First-principles data

amorphous SiO2 with 4.1 OH per nm², band of the O-H stretch of weakly hydrogen-bonded OH bonded to Si (2 modes per cell) at the reacting site before the step O-H* + O-MoOCl3* → (O)2MoOCl2* + HCl (earlier: MoOCl4 binds at O-H and loses Cl as HCl), 1.5 nm² cell
functional: r2SCAN+rVV10
remark: not checked against measurements; one small patch, and a learned potential made the glass
infrared intensity (per cell, field normal to the surface): 99 km/mol